We ran r²SCAN on CaMg7Ni2O10 (C2/m) and found that its calculated electronic band gap is 2.88 eV.